{"compound": "amorphous SiO2 surface with an OH density of 4.1 nm⁻²", "system": "reaction OH* + MeSO3H → O3SMe* + H2O (MeSO3H = methanesulfonic acid), surface cell area 1.45 nm², p = 10 Pa", "method": "transition-state theory on HSE06-D3(BJ)//r2SCAN+rVV10", "remark": "not checked against measurements; one patch of a glass that a learned potential made; the slab has a lower form", "Arrhenius desorption energy E_des of the gaseous product, T = 250 °C [eV]": 0.26, "log10(k_des/s⁻¹) of the gaseous product at 250 °C": 12.5}
{"compound": "TiN(111), with a full layer of O in the places of the next N, and H on one O in three", "system": "reaction O-H* + Si(nPr)(OMe)3 → O-Si(nPr)(OMe)2* + MeOH (Si(nPr)(OMe)3 = trimethoxy(propyl)silane), 0.93 nm² cell, gas at 10 Pa", "method": "transition-state theory on r2SCAN+rVV10", "remark": "not checked against measurements", "Arrhenius desorption energy E_des of the gaseous product, T = 250 °C [eV]": 0.50, "log10 of the product desorption prefactor in s⁻¹ (250 °C)": 15.6, "log10(k_des/s⁻¹) of the gaseous product at 250 °C": 10.7}
{"compound": "hydroxylated monoclinic ZrO2(-111), with 4.5 bridging OH per nm²", "system": "reaction O-H* + MoO2Br2 → O-MoO2Br* + HBr, 1.33 nm² cell, gas at 10 Pa", "method": "transition-state theory on optB88-vdW//r2SCAN+rVV10", "remark": "not checked against measurements; with estimated vibrations", "Arrhenius desorption energy E_des of the gaseous product, T = 250 °C [eV]": 0.42, "log10(k_des/s⁻¹) of the gaseous product at 250 °C": 12.5}
{"compound": "non-crystalline RuO2 skin on Ru(0001) carrying 3.8 OH groups per nm² (native oxide of ruthenium, modelled)", "system": "reaction OH* + aniline → NHPh* + H2O, surface cell area 1.57 nm², p = 10 Pa", "method": "transition-state theory on rev-vdW-DF2//r2SCAN+rVV10", "remark": "not checked against measurements; its electronic state is in doubt; one patch of a glass that a learned potential made", "Arrhenius desorption energy E_des of the gaseous product, T = 250 °C [eV]": 0.71, "log10(k_des/s⁻¹) of the gaseous product at 250 °C": 10.2}
{"compound": "amorphous Al2O3 surface with an OH density of 7.2 nm⁻²", "system": "reaction OH* + Hthd → thd* + H2O (Hthd = 2,2,6,6-tetramethyl-3,5-heptanedione (enol)), surface cell area 2.22 nm², p = 10 Pa", "method": "transition-state theory on HSE06-D3(BJ)//r2SCAN+rVV10", "remark": "not checked against measurements; one patch of a glass that a learned potential made; the slab has a lower form", "Arrhenius desorption energy E_des of the gaseous product, T = 250 °C [eV]": 0.51, "log10(k_des/s⁻¹) of the gaseous product at 250 °C": 11.8}
{"compound": "pristine W(110)", "system": "reaction C4H7O* + H2O → butanal + OH* at a full inhibitor layer of butanal (bound by butanal → C4H7O* + ½ H2; 4.0 per nm²), surface cell area 1.48 nm², p = 10 Pa", "method": "transition-state theory on optB88-vdW//r2SCAN+rVV10", "remark": "r2SCAN+rVV10 missed its lab check on layers' densities and losses; other bonds change too", "Arrhenius desorption energy E_des of the gaseous product, T = 250 °C [eV]": 1.20, "log10(k_des/s⁻¹) of the gaseous product at 250 °C": 7.7}
{"compound": "clean a-HfO2 surface", "system": "reaction [C6H5N]H* + MoCl5 → [C6H5N]MoCl4* + HCl at a full inhibitor layer of aniline (bound by aniline → C6H6N* + H*; 1.7 per nm²), less one molecule per cell,, surface cell area 1.19 nm², p = 10 Pa", "method": "transition-state theory on rev-vdW-DF2//r2SCAN+rVV10", "remark": "not checked against measurements; an upper limit; one patch of a glass that a learned potential made; other bonds change too; the reference layer relaxed to a lower form; with estimated vibrations", "Arrhenius desorption energy E_des of the gaseous product, T = 400 °C [eV]": 0.82, "log10(k_des/s⁻¹) of the gaseous product at 400 °C": 8.4}
{"compound": "a-Si3N4 with 4.3 NH2/nm² and 4.3 NH/nm²", "system": "reaction [C5H7O2]* + Ru(dmbd)(CO)3 → [C5H7O2]Ru(dmbd)(CO)2* + CO (Ru(dmbd)(CO)3 = tricarbonyl(2,3-dimethylbutadiene)ruthenium) at a full inhibitor layer of acetylacetone (enol) (bound by Hacac + NH2* → C5H7O2* + NH3; 3.4 per nm²), surface cell area 1.16 nm², p = 10 Pa", "method": "transition-state theory on rev-vdW-DF2//r2SCAN+rVV10", "remark": "not checked against measurements; its edge-sharing tetrahedra may be unusually reactive; one patch of a glass that a learned potential made; the slab has a lower form; with estimated vibrations", "Arrhenius desorption energy E_des of the gaseous product, T = 250 °C [eV]": 0.19, "log10(k_des/s⁻¹) of the gaseous product at 250 °C": 10.8}
{"compound": "OH-terminated a-MoO3 (4.1 OH/nm²) as a model for molybdenum native oxide", "system": "reaction Ru(tmm)(CO)3 → Ru(tmm)(CO)2* + CO (Ru(tmm)(CO)3 = tricarbonyl(trimethylenemethane)ruthenium) at a full inhibitor layer of 3-hexyne (bound by hexyne + H* → C6H11*; 2.7 per nm²), surface cell area 1.46 nm², p = 10 Pa", "method": "transition-state theory on optB88-vdW//r2SCAN+rVV10", "remark": "not checked against measurements; one patch of a glass that a learned potential made; with estimated vibrations", "Arrhenius desorption energy E_des of the gaseous product, T = 250 °C [eV]": 0.16, "log10(k_des/s⁻¹) of the gaseous product at 250 °C": 12.4}
{"compound": "bare C54-TiSi2(001)", "system": "reaction [C4H9S]* + MoCl5 → Cl* + [C4H9S]MoCl4 at a full inhibitor layer of butanethiol (bound by BuSH → C4H9S* + H*; 5.1 per nm²), 1.57 nm² cell, gas at 10 Pa", "method": "transition-state theory on rev-vdW-DF2//r2SCAN+rVV10", "remark": "not checked against measurements; each molecule is taken to wait as the bound ion; other bonds change too; the slab has a lower form; with estimated vibrations", "Arrhenius desorption energy E_des of the gaseous product, T = 400 °C [eV]": 1.32, "log10(k_des/s⁻¹) of the gaseous product at 400 °C": 11.3}
{"compound": "pristine Ru(0001)", "system": "reaction C6H9* + H2 → hexyne + H* at a full inhibitor layer of 3-hexyne (bound by hexyne → C6H9* + ½ H2; 3.2 per nm²), surface cell area 1.57 nm², p = 10 Pa", "method": "transition-state theory on r2SCAN+rVV10", "remark": "this method missed its lab check on layers' densities and losses", "Arrhenius desorption energy E_des of the gaseous product, T = 250 °C [eV]": 2.72, "log10 of the product desorption prefactor in s⁻¹ (250 °C)": 19.7, "log10(k_des/s⁻¹) of the gaseous product at 250 °C": -6.5}
{"compound": "amorphous Ta2O5 surface with an OH density of 4.7 nm⁻²", "system": "reaction AcOH* → AcOH at a full inhibitor layer of acetic acid (bound by AcOH + OH* → C2H3O2* + H2O; 3.9 per nm²), 1.27 nm² supercell", "method": "transition-state theory on HSE06-D3(BJ)//r2SCAN+rVV10", "remark": "r2SCAN+rVV10 missed its lab check on layers' densities and losses; one patch of a glass that a learned potential made; the slab has a lower form; with estimated vibrations", "Arrhenius desorption energy E_des of the gaseous product, T = 250 °C [eV]": 0.42, "log10(k_des/s⁻¹) of the gaseous product at 250 °C": 12.2}